{"formula": "C", "sg": "Fd-3m", "case": "Na on C's site, charge -2, spin 1/2, about C3v symmetry, nucleus: C with 4 C at 1.52 to 1.54 Å, 3.63 Å from the atom with the most spin, mean of 3 alike", "xc": "PBEsol on HSE06 geometries", "remark": "not a gapped ground state in this method", "¹³C Fermi contact term a [MHz]": 6.12, "¹³C anisotropic hyperfine parameter b (A∥ = a + 2b) [MHz]": 0.93, "spin-up minus spin-down electron count in the atom's Voronoi cell [electrons]": 0.007}
{"formula": "4H-SiC", "case": "Si(C)–As(Si) complex, 4H polytype, charge 0, spin 1/2, on the hexagonal site of C and the quasi-cubic site of Si, about Cs symmetry, nucleus: C with 3 Si at 1.87 to 1.88 Å and 1 As at 1.97 Å, 1.97 Å from the atom with the most spin, mean of 2 alike", "xc": "HSE", "remark": "this charge is never the stable one", "¹³C Fermi contact term a [MHz]": 75.0, "¹³C anisotropic hyperfine parameter b (A∥ = a + 2b) [MHz]": 9.61, "spin-up minus spin-down electron count in the atom's Voronoi cell [electrons]": 0.115, "atomic s spin population ρ_s (PAW sphere) [electrons]": 0.011, "p-projected spin magnetization within the atom's PAW sphere [electrons]": 0.053}